| Compound | Case | Method | Remark | Initial-state O 1s binding-energy shift (relative to its element's mean in the defect-free film) [eV] | Initial-state O 1s binding-energy shift (relative to the same atom without the defect) [eV] |
|---|---|---|---|---|---|
| a-InGaZnO4 | O atom (bonded to 1 In, 1 Ga and 2 Zn; 3.00 Å from the defect) at an O vacancy holding one H (charge +1; as H on metal; the missing O was bonded to 1 In, 1 Ga and 1 Zn; nearest metals Ga at 2.0 Å, In at 2.3 Å, Zn at 2.5 Å, Ga at 2.8 Å and Ga at 3.2 Å) | DFT-r2SCAN | not checked against measurements; a learned potential made the glass; without the cell's charged background, about 0.2 eV higher per unit of positive charge; with the core hole its sign may differ | 0.42 | 0.29 |